* HfSc2Ba3O9 [P-3m1], neutral Hf_Sc defect, 30-atom simulation cell: GGA-PBEsol density of states within about 0.4 eV of the Fermi level 0.709 states/eV per atom
* Hf3S2SeTe3 [Cm]: optB88-vdW density of states within about 0.4 eV of the Fermi level 0.172 states/eV per atom
* SnIr2LaSb [Cmme]: GGA-PBEsol density of states within about 0.4 eV of the Fermi level 0.622 states/eV per atom
* ordered Sn0.4Ge0.2Si0.4 [Imm2], In_Si defect (site 4 of 4), 12.5% In doping: r²SCAN density of states within about 0.4 eV of the Fermi level 0.135 states/eV per atom
* YLi [Cmmm]: GGA-PBEsol density of states within about 0.4 eV of the Fermi level 1.238 states/eV per atom
* InNi5V [P4/mmm], neutral Va_Ni defect (12-fold site), 28-atom simulation cell: HSE06 density of states within about 0.4 eV of the Fermi level 0.431 states/eV per atom
* PtHfSe2Te2 [P-3m1], S_Te defect, on 1 of 8 sublattice sites: rVV10 density of states within about 0.4 eV of the Fermi level 0.212 states/eV per atom
* Cu3Ag2 [P4_2/m], Cd_Cu defect (next to 6 Ag and 6 Cu), on 1 of 18 sublattice sites: GGA-PBEsol density of states within about 0.4 eV of the Fermi level 0.288 states/eV per atom